the Cl₆KLiMn(11-20) surface in P312, No. 149 (9.3 Å film) was studied in PBEsol+DMFT, where its long-time d-shell moment in the paramagnet (maximum over sites) equals 3.246 μB and its highest instantaneous on-site magnetic moment of the d electrons equals 3.461 μB.
Within HSE06 hybrid DFT, a (11-20) surface slab of BiLiSn₃Te₅ (about 9 Å thick (on the ordered crystal's own axes), with Ge for the outermost Sn) is found to have a CBM depth below vacuum of 3.95 eV.